{"formula": "rhombohedral C2SiW", "sg": "R3m, #160", "case": "(11-20) slab, film thickness 7.7 Å", "xc": "rev-vdW-DF2", "work function [eV]": 4.7}